| compound | symmetry | theory | result |
|---|---|---|---|
| hexagonal FeInO3 | P63/mmc | r2SCAN+U | bulk modulus 188 GPa |
| CaAl12Si4O27 | P-3, trigonal | diffusion Monte Carlo on cohesion (with LDA's fixed nodes) | cohesive energy by diffusion Monte Carlo 6.43 eV per atom |